bare α-Al2O3(0001), surface Al atom (bonded to 3 O, and to F of the adsorbate; 0.6 Å above the adsorbate-free surface's top heavy atom) beside intact adsorbed WF6, coverage 0.73 per nm² / HSE06 ΔSCF on r2SCAN+rVV10 geometries (remark: its lab check passed, but had no case like this; partly dissociated, with a bond stretched by over 18%; at best metastable, as a reacted form is lower; a bond of the surface opens) / Al 2p3/2 core-level shift with respect to the substrate line: 0.86 eV